Crystal & Space group & System & Theory & Interatomic distance d_N–Cu from the defect N, averaged over 3 adjacent Cu atoms [Å] \\
\hline
copper(I) oxide (Cu₂O) & Pn-3m, no. 224 & pair made of N at the O position and Zn at the Cu position, charge 0, C3v symmetry & HSE06 at r2SCAN's lattice & 1.822 \\